First-principles data

crystal, symmetry, method, remark, result
UPdGe, Pnma, r²SCAN, -, largest atomic moment 2.38 μB; magnetisation 0.00 T; size of the spin polarisation at Fermi level 0.0 %; lead of parallel spins over the best other order -56 meV per magnetic atom
FeBa2GeO6, #166, r2SCAN+U, -, largest atomic moment 4.04 μB; magnetisation 0.00 T; lead of parallel spins over the best other order -26 meV per magnetic atom
Li2MnO2, P-3m1, r²SCAN, -, largest atomic moment 4.22 μB; magnetisation 0.00 T; lead of parallel spins over the best other order -31 meV per magnetic atom
Nb2Mn3Ir5, P4/m, PBE, -, largest atomic moment 3.08 μB; magnetisation 0.00 T; size of the spin polarisation at Fermi level 0.0 %; lead of parallel spins over the best other order -303 meV per magnetic atom
CeCO3F, #189, r²SCAN, -, largest atomic moment 0.94 μB; magnetisation 0.16 T; lead of parallel spins over the best other order 0.0 meV per magnetic atom
Cr2Fe3O7F7, #2, PBE, -, largest atomic moment 3.73 μB; magnetisation 0.00 T; lead of parallel spins over the best other order -232 meV per magnetic atom
NaCuMnSe2, P63mc, r²SCAN, -, largest atomic moment 4.13 μB; magnetisation 0.00 T; lead of parallel spins over the best other order -93 meV per magnetic atom
IrK2O4, #139, r²SCAN, the magnetic order is undecided, largest atomic moment 0.76 μB; magnetisation 0.27 T; size of the spin polarisation at Fermi level 76 %; lead of parallel spins over the best other order 0.0 meV per magnetic atom